DFT results

With HSE06 hybrid DFT, we obtain for CoPt4Fe3 (space group I4/mmm) (remark: not the ground state; doubtful: the cells may be in different spin or electronic states, so their differences needn't come from the stated change) a density of states within about 0.4 eV of the Fermi level of 0.258 states/eV per atom and a spin polarisation near the Fermi level of -23.48 %.

With MACE-MPA-0 (machine-learned potential), we obtain for SrZrIrAl (space group F-43m) a formation energy of -0.12 eV/atom.